Simulation summary

| crystal | space group | system | experiment | method | result |
|---|---|---|---|---|---|
| cadmium gold antimonide CdAuSb | P63mc, hexagonal | - | - | MACE-MPA-0 (machine-learned potential) | enthalpy of formation -0.07 eV/atom |
| PbLi2GeS3Se | Cmc21, orthorhombic | Cm order with 39% unlike pairs | - | hybrid DFT (HSE06) | calculated band gap 2.90 eV |
| Au2Cu3NiGa2 | Amm2 | - | - | DFT (PBEsol) | enthalpy of formation -0.11 eV/atom |
| lanthanum yttrium indium selenide LaY2In3Se6 | C2/c, monoclinic | - | - | DFT (PBEsol) | hole effective mass mh* harmonically averaged over directions 0.214 m₀; relative energy taking the C2/m atomic ordering with 67% unlike-species pairs as zero 0.116 meV per atom |
| gold bismuth telluride AuBiTe | C2/c, monoclinic | +2.4% biaxial strain in the (001) plane | - | DFT (r2SCAN) | volume 30.7 Å^3/atom |
| barium aluminum zirconium oxide BaAl2ZrO6 | P4/mmm, tetragonal | - | - | AM05 | volume 10.4 Å^3/atom |
| indium scandium phosphide In3Sc2P5 | R-3m, rhombohedral | - | - | MACE-MPA-0 (machine-learned potential) | single-crystal elastic constant C44 26.29 GPa; isotropic Poisson ratio (VRH) 0.330; longitudinal sound speed in the polycrystalline material 5.189 km s⁻¹; shear sound speed (polycrystalline) 2.616 km s⁻¹; Debye temperature from elastic wave velocities 320.3 K |
| Cd5Hg2S4Se3 | R3m, rhombohedral | - | - | hybrid DFT (HSE06) | calculated lowest direct bandgap 0.883 eV |
| silicon telluride (Si2Te3) | P-31m, trigonal | +0.75% shear strain between [1-100] and [11-20] | unstrained Si2Te3 (hexagonal, P-31c): band gap 1.89 eV | r2SCAN+rVV10 | calculated band gap 0.00 eV |
| W2Co3PtNi2 intermetallic | Pmm2, orthorhombic | - | - | N12 | electronic DOS in a window of about ±0.2 eV centered on the Fermi energy 0.807 states/eV per atom |
| Sc4PtNi2Al intermetallic | R-3m, rhombohedral | -0.5% biaxial strain in the (0001) plane | - | SG4 | electronic DOS in a window of about ±0.2 eV centered on the Fermi energy 0.689 states/eV per atom; strain energy 0.536 meV per atom; average in-plane normal stress (+ tensile, − compressive) -1.002 GPa |
| GaAl4N4As | I-4m2, tetragonal | - | - | PET-MAD-S 1.6 (machine-learned potential) | volume 12.5 Å^3/atom |